Calculations on baddeleyite TiO$_2$ with PBEsol+DMFT yield a calculated E$_g$ of 3.6 eV. In experiments on TiO2 (phase not stated), the band gap is 3.0 eV (298 K).
Calculations on NaMoGa$_2$F$_6$ (Fm$\bar{3}$m, cubic) with HISS yield a lowest zone-centre optic mode frequency (negative when imaginary) of -93.17 1/cm.